DFT results

| Compound | Space group | Functional | Remark | Result |
|---|---|---|---|---|
| K2Mg3P4Sn | C222 | PBEsol | without LO-TO splitting | maximum zone-center phonon frequency (no LO-TO splitting) 360 cm^-1 |
| Pd2Pt2SSeTe6 | Cm | HSE06+D3(BJ) | - | DOS within ~0.4 eV of E_F 0.349 states/eV per atom; PtPdTe3Se–PtPdTe3S mixing energy (P3m1 endmembers as reference) 1.427 meV atom⁻¹ |